Rh3Se8 in R-3, r2SCAN structure
functional: HSE06 + Boltzmann transport with a constant mean free path
remark: the same calculation in r2SCAN missed its lab check; so anisotropic that a polycrystal's value can lie far from the mean
apparent carrier density from the size of the mean Hall coefficient at 295 K: 0.391 ×10²² cm⁻³
Hall mobility at 295 K per nm of mean free path: 4.09 cm²/(V s)

In-Zn-O in the amorphous phase (In:Zn at. ratio 1:5), O atom (bonded to 4 Zn; 3.27 Å from the defect) (the higher in coupling of 2 such) at an O vacancy (charge +2; the missing O was bonded to 4 Zn; nearest metals Zn at 1.9 Å, Zn at 2.3 Å, Zn at 2.3 Å, Zn at 2.6 Å and Zn at 3.1 Å)
functional: HSE06 on r2SCAN geometries
remark: such values missed their lab check; a learned potential made the glass
quadrupole coupling C_Q of ¹⁷O: -1.47 MHz

(0001) face of beta-Si$_3$N$_4$ carrying 6.0 NH$_2$ sites and 6.0 NH sites per nm², band of the bend of NH bonded to two Si (the higher in wavenumber of 2 such; one mode per cell) at the reacting site before the step N-H* + SiMe3Cl → N-SiMe2Cl* + CH4, A$_{cell}$ = 1.5 nm²
functional: DFT (PBEsol)
remark: not checked against measurements; rough, from few k-points
infrared intensity (per cell, summed over both in-plane directions): 190 km/mol

Si in Fd-3m, in tension along [210], other stresses relaxed
functional: DFT (r2SCAN)
stiffness of the softest long-wavelength acoustic wave (at 20% tensile strain): 6.1 GPa

SO2 adsorbed on bare Ir(111), coverage 0.98 per nm², intact
functional: r2SCAN+rVV10
deformation energy of the surface: 0.21 eV
deformation energy of the adsorbate: 0.30 eV
interaction energy of the deformed adsorbate and surface: -2.58 eV
nonlocal dispersion term of the adsorption energy: -0.33 eV
zero-point energy change on adsorption: 0.06 eV
highest harmonic wavenumber of the adsorbate: 1249 cm-1

wurtzite AlN co-doped with Sr (4.17% of cation sites) and Sn (4.17% of cation sites), stress-free, Al$_{44}$Sr$_2$Sn$_2$N$_{48}$ SQS supercell, one configuration
functional: DFT (PBEsol)
remark: the same calculation in r2SCAN+rVV10 missed its lab check
electromechanical coupling kt²: 7.5 %

reaction of SnCl$_4$ with HI to form SnCl$_3$I and HCl in the gas phase
functional: transition-state theory with Eckart tunneling on ωB97M-V//ωB97X-D3(BJ)
remark: this method missed its lab check on rates
log10 of the reaction probability per collision (100 °C, high-pressure limit): -14.7
log10 of the reaction probability per collision (200 °C, high-pressure limit): -12.3
log10 of the reaction probability per collision (300 °C, high-pressure limit): -10.7
log10 of the reaction probability per collision (400 °C, high-pressure limit): -9.6

gaseous (3-dimethylaminopropyl)dimethylindium (InMe2(dmp)), C atom (bonded to 2 H and 2 C), molecule in isolation
functional: r2SCAN+rVV10
shortest bond length C-H: 1.09 Å
longest bond length C-H: 1.10 Å
bond length C-C: 1.53 Å

gas-phase reaction Ta(tBu)Cl4 → TaHCl4 + Me2C=CH2
functional: ωB97M(2)//PBE0-D3(BJ)
remark: not checked against measurements; the saddle lies below the separated products
activation enthalpy at 298 K (one step): 88.7 kJ/mol

gas-phase reaction Ru(C2H5)Cp(CO)2 + cyclo[CH2SiH2CH2SiH2] → Ru(CH2SiH2CH2SiH2CH2CH3)Cp(CO)2, second reactant: a molecular model of a carbosilane ring of two Si; surface modeled: a low-k organosilicate
functional: PBE0-D3(BJ)//ωB97X-D3(BJ)
remark: not checked against measurements; part of the path wasn't followed, so the barrier may be higher
transition-state enthalpy at 298 K (relative to the separated reactants, singlet path, step 1 of 2): 213.1 kJ/mol

amorphous SiO2 with 4.1 OH per nm², reaction O-H* + HfCp(NMe2)3 → O-Hf(C5H5)(NMe2)2* + HNMe2 (HfCp(NMe2)3 = (cyclopentadienyl)tris(dimethylamido)hafnium) at a full inhibitor layer of butyltrihydroxysilane (bound by Si(nBu)(OH)3 + H* → SiC4H11O2* + H2O; 2.8 per nm²), less one molecule per cell,, 1.45 nm² cell
functional: ωB97M-V//r2SCAN+rVV10
remark: not checked against measurements; one patch of a glass that a learned potential made; the slab has a lower form
transition-state energy (relative to the separated reactants): -1.38 eV
shift of the transition-state energy by the inhibitor (inhibited less uninhibited surface, each at its best site): 0.33 eV
reaction energy (from the separated reactants to the adsorbed products): -2.10 eV
reaction energy (from the separated reactants to the separated products): -1.16 eV

amorphous Al2O3 with 7.2 OH per nm², reaction O-[C5H15N2Si]* + MoO2Cl2 → O-MoOCl2(O[C5H15N2Si])* at a full inhibitor layer of tris(dimethylamino)(methyl)silane (bound by SiMe(NMe2)3 + H* → SiC5H15N2* + C2H7N; 1.8 per nm²), 1.11 nm² cell, gas at 10 Pa
functional: transition-state theory on optB88-vdW//r2SCAN+rVV10
remark: not checked against measurements; one patch of a glass that a learned potential made; other bonds change too; the slab has a lower form; with estimated vibrations
log10 of the rate constant of the reaction from the adsorbed state in s⁻¹ (400 °C): 3.4

gaseous Ru(Me-amd)(CO)2, name: dicarbonyl(N,N'-dimethylacetamidinato)ruthenium
functional: PBE0-D3(BJ)//ωB97X-D3(BJ)
remark: not checked against measurements; a ground state's spin is unsure
adiabatic ionization energy: 7.07 eV

gas-phase reaction SiCl3(NEtMe) → SiCl3(NHMe) + C2H4
functional: ωB97M(2)//PBE0-D3(BJ)
remark: not checked against measurements
activation enthalpy at 298 K (one step): 307.2 kJ/mol

β-Ga$_2$O$_3$, titanium in an interstitial position, in the lowest-energy configuration along its migration path
functional: DFT (PBEsol)
remark: a rival form or path lies close; not checked against measurements
relaxation volume (charge +4, Fermi level at the valence band top): 14.2 Å³
relaxation volume (charge +4, Fermi level at the conduction band bottom): 43.5 Å³

FeB-type HfSi
functional: PBEsol + Boltzmann transport
remark: the same calculation in r2SCAN missed its lab check
phonon-limited resistivity at 673 K (along a): 45.1 μΩ cm
phonon-limited resistivity at 673 K (along b): 44.0 μΩ cm
phonon-limited resistivity at 673 K (along c): 43.0 μΩ cm
phonon-limited resistivity at 673 K (averaged over directions): 44.0 μΩ cm

a-In–Ga–Zn–O with cation ratio In:Ga:Zn = 3:1:1, In atom (bonded to 5 O; 3.45 Å from the defect) at an O vacancy (charge 0; the missing O was bonded to 1 In and 2 Ga; nearest metals Ga at 1.6 Å, In at 1.7 Å, Ga at 2.4 Å, Zn at 2.6 Å and In at 3.4 Å)
functional: LAK on r2SCAN geometries
remark: such values missed their lab check, which had only other elements; a learned potential made the glass
quadrupole coupling C_Q of ¹¹⁵In: -215 MHz

the aqueous cleavage of the Sn-O bond of Sn(CH3)(OH)2-OSn(OH)2CH3 (a cluster model of a tin-oxo resist) by NH3, 3 further explicit waters, etchant at 1 mol/L, a path on which the metal first binds the new group
functional: ωB97M-V/C-PCM//B3LYP-D4
remark: this method missed its lab check; the change with temperature is unreliable; the metal has fewer neighbors than in many solids, so may react far more easily than its film; the metal may hold too few waters; ωB97M-V's barriers on metals are below measured ones; forms with a further bridge, which can be much lower, were left out
log10 of the Eyring rate per bond in s⁻¹ (80 °C, 1 mol/L of etchant): 8.3

appearance of Cl⁺ from gaseous InClBr$_2$ under electron impact (co-products: InBr$_2$ + 2 e⁻)
functional: CCSD(T)//ωB97X-D3(BJ)
remark: not checked against measurements
thermochemical threshold energy at 0 K: 16.54 eV

precursor complex for the gas-phase WOF$_4$ + SiH$_2$ → WO(SiH$_2$F)F$_3$ insertion, singlet spin state
functional: PBE0-D3(BJ)//ωB97X-D3(BJ)
remark: not checked against measurements
enthalpy at 298 K relative to the separated reactants: -41.5 kJ/mol

the gas-phase abstraction Ru(CH3)Cp(CO)2 + H → Ru(CH2)Cp(CO)2 + H2
functional: ωB97X-D3(BJ)
reaction entropy at 298 K and 1 bar: 32.2 J/(mol K)
zero-point contribution to the reaction enthalpy: -11.0 kJ/mol

a single Ru adatom on one layer of pseudomorphic Pt on W(110)
functional: r2SCAN+rVV10
remark: the added element's arrangement is assumed
distance to the nearest Pt atom (at the easiest hop's saddle): 2.51 Å
height above the clean surface's outermost atom (at the easiest hop's saddle): 2.06 Å
Bader charge (at the easiest hop's saddle): 0.29 e
magnitude of its Hirshfeld spin moment (at the easiest hop's saddle): 2.77 μB

Ga-Zn-O in the amorphous phase (Ga:Zn at. ratio 1:2), Zn atom (bonded to 5 O; to 4 O without the defect; 3.72 Å from the defect) at interstitial H (charge -1; as H on metal; nearest metals Zn at 1.6 Å, Zn at 1.6 Å, Zn at 2.6 Å, Zn at 2.8 Å and Zn at 3.5 Å)
functional: DFT (r2SCAN)
remark: not checked against measurements; a learned potential made the glass; usually not the lowest form at this charge; includes a lasting rearrangement of the glass; without the cell's charged background, about 0.2 eV higher per unit of positive charge; with the core hole its sign may differ
initial-state Zn 1s binding-energy shift (relative to its element's mean in the defect-free film): 0.20 eV
initial-state Zn 1s binding-energy shift (relative to the same atom without the defect): 0.38 eV

Ta2N in P-3m1, randomly placed Si atoms on Ta sites, 6.1 per 100 lattice sites, or 9% of the Ta sites, atoms at rest, averaged over directions
functional: r2SCAN + Kubo-Greenwood on PBEsol geometries
remark: not checked against measurements; many defects may have changed form on relaxing; a cell changed shape, which a film might not allow
residual resistivity: 64.5 μΩ cm
residual resistivity per defect concentration: 11 μΩ cm per % of sites